Computed values

R-Nb2O5, W_Nb defect; r2SCAN with HSE06 band edges (remark: further charges may be stable); N_unpaired (q = +1) 0.00; N_unpaired (q = 0) 1
HfSiO4 (I41/amd), interstitial C; r2SCAN with HSE06 band edges (remark: further charges may be stable); N_unpaired (q = +4) 0.00; N_unpaired (q = +2) 0.00; N_unpaired (q = 0) 0.00; N_unpaired (q = -1) 1; N_unpaired (q = -2) 0.00
Cu2S3Si (Cmc21), Si_i defect; r2SCAN with HSE06 band edges; N_unpaired (q = +2) 0.00; N_unpaired (q = 0) 0.00; N_unpaired (q = -1) 1; N_unpaired (q = -2) 0.00
CaCu2S2 (P-3m1), La on Ca's site; r2SCAN with HSE06 band edges (remark: further charges may be stable); N_unpaired (q = +1) 0.00; N_unpaired (q = 0) 1
wurtz-stannite AgCd2GaS4, Mn_Ga defect; r2SCAN with HSE06 band edges; N_unpaired (q = +2) 2; N_unpaired (q = +1) 3; N_unpaired (q = 0) 4; N_unpaired (q = -1) 5
Ba3SiO5 (I4/mcm), V on Si's site; r2SCAN with HSE06 band edges; N_unpaired (q = +1) 0.00; N_unpaired (q = 0) 1; N_unpaired (q = -1) 2; N_unpaired (q = -2) 3
Cd3HgTe4 (P-4m2), V_Cd defect, site 2f at 0.5 0.5 0.25; r2SCAN+rVV10 with HSE06 band edges; N_unpaired (q = +2) 0.00; N_unpaired (q = 0) 0.00; N_unpaired (q = -1) 1; N_unpaired (q = -2) 0.00
orthorhombic F3Y (Pnma), F_i defect; r2SCAN with HSE06 band edges; N_unpaired (q = +1) 0.00; N_unpaired (q = 0) 1; N_unpaired (q = -1) 0.00
chalcopyrite GeMgP2, C_P defect; r2SCAN with HSE06 band edges; N_unpaired (q = 0) 1; N_unpaired (q = -1) 0.00
Cl8CsH2Sb (P-1), Mo_Sb defect; r2SCAN+rVV10 with HSE06 band edges; N_unpaired (q = +1) 0.00; N_unpaired (q = 0) 1; N_unpaired (q = -1) 2
LiNb3O8 (Cmcm), F_O defect, site 4c at 0 0.92 0.25; r2SCAN with HSE06 band edges (remark: further charges may be stable); N_unpaired (q = +1) 0.00; N_unpaired (q = 0) 1
chalcopyrite AgAlS2 (I-42d), N on S's site; r2SCAN with HSE06 band edges (remark: further charges may be stable); N_unpaired (q = 0) 1; N_unpaired (q = -1) 0.00
CsSCN (Pnma), interstitial H; r2SCAN+rVV10 with HSE06 band edges; N_unpaired (q = +1) 0.00; N_unpaired (q = 0) 1; N_unpaired (q = -1) 0.00
Sr2YAg5S6 (C2/m), Cd on Ag's site, site 4i at 0.35 0 0.04; r2SCAN with HSE06 band edges; N_unpaired (q = +1) 0.00; N_unpaired (q = 0) 1; N_unpaired (q = -1) 0.00
haidingerite (CaHAsO4·H2O), H_i defect; r2SCAN+rVV10 with HSE06 band edges; N_unpaired (q = +1) 0.00; N_unpaired (q = 0) 1; N_unpaired (q = -1) 0.00
high-pressure clinoenstatite (MgO3Si), Mg_Si defect; r2SCAN with HSE06 band edges; N_unpaired (q = +2) 0.00; N_unpaired (q = +1) 1; N_unpaired (q = 0) 0.00; N_unpaired (q = -1) 1; N_unpaired (q = -2) 0.00
hexagonal Ga2S3, Ga_i defect; r2SCAN with HSE06 band edges; N_unpaired (q = +3) 0.00; N_unpaired (q = +1) 0.00; N_unpaired (q = 0) 1; N_unpaired (q = -1) 0.00
GeO6Se2 (P21/c), V_Ge defect; r2SCAN with HSE06 band edges; N_unpaired (q = +4) 2; N_unpaired (q = +3) 1; N_unpaired (q = +2) 0.00; N_unpaired (q = +1) 1; N_unpaired (q = 0) 0.00; N_unpaired (q = -2) 0.00
GaAl2P3 (Cc), O on P's site, site 4a at 0.38 0.25 0.63; r2SCAN with HSE06 band edges; N_unpaired (q = +1) 0.00; N_unpaired (q = 0) 1; N_unpaired (q = -1) 0.00
La5Li5N12Si4 (P-4b2), V_N defect, site 8i at 0.03 0.33 0.81; r2SCAN with HSE06 band edges; N_unpaired (q = +3) 0.00; N_unpaired (q = +2) 1; N_unpaired (q = +1) 0.00; N_unpaired (q = 0) 1
Al3GaO6 (P-1), F_O defect, site 2i at 0.12 0.83 0.67; r2SCAN with HSE06 band edges (remark: further charges may be stable); N_unpaired (q = +1) 0.00; N_unpaired (q = 0) 1
Rb2WO4 (C2/m), Sr on Rb's site, site 4i at 0.34 0 0.26; r2SCAN with HSE06 band edges; N_unpaired (q = +1) 0.00; N_unpaired (q = 0) 1; N_unpaired (q = -1) 0.00
O6SbScTi (P-31c), Nb_Ti defect; r2SCAN with HSE06 band edges; N_unpaired (q = +1) 0.00; N_unpaired (q = 0) 1; N_unpaired (q = -1) 0.00
AgAlMg2Se4 (I-42m), V_Mg defect; r2SCAN+rVV10 with HSE06 band edges (remark: further charges may be stable); N_unpaired (q = +2) 0.00; N_unpaired (q = 0) 2; N_unpaired (q = -1) 1; N_unpaired (q = -2) 0.00
orthorhombic Al2Mo3O12, Si_Al defect; r2SCAN with HSE06 band edges (remark: further charges may be stable); N_unpaired (q = +1) 0.00; N_unpaired (q = 0) 1
CdS (P63mc), P on S's site, site 2a at 0 0 0.19; r2SCAN+rVV10 with HSE06 band edges; N_unpaired (q = +2) 1; N_unpaired (q = +1) 0.00; N_unpaired (q = 0) 1; N_unpaired (q = -1) 0.00
Ag2Ga2S3Te (C2), Mg_Ga defect; r2SCAN with HSE06 band edges; N_unpaired (q = 0) 1; N_unpaired (q = -1) 0.00
Al2GaN3 (Cm), C_N defect, site 2a at 0.85 0 0.82; r2SCAN with HSE06 band edges; N_unpaired (q = +2) 3; N_unpaired (q = +1) 2; N_unpaired (q = 0) 1; N_unpaired (q = -1) 0.00
AgMoO2(PO4) (P21/c), Cr on Mo's site, site 4e at 0.14 0.1 0.89; r2SCAN with HSE06 band edges (remark: further charges may be stable); N_unpaired (q = 0) 0.00; N_unpaired (q = -1) 1; N_unpaired (q = -2) 2
NaPZn (P4/nmm), P_Zn defect; r2SCAN with HSE06 band edges (remark: further charges may be stable); N_unpaired (q = +3) 0.00; N_unpaired (q = +2) 1; N_unpaired (q = +1) 0.00; N_unpaired (q = -1) 0.00; N_unpaired (q = -3) 0.00
Pb5Zr4TiO15 (Cm), interstitial H; r2SCAN with HSE06 band edges; N_unpaired (q = +1) 0.00; N_unpaired (q = 0) 1; N_unpaired (q = -1) 0.00
Mo2O9SbY (C2/c), V_O defect, site 8f at 0.08 0.01 0.9; r2SCAN with HSE06 band edges; N_unpaired (q = +2) 0.00; N_unpaired (q = +1) 1; N_unpaired (q = 0) 0.00; N_unpaired (q = -1) 1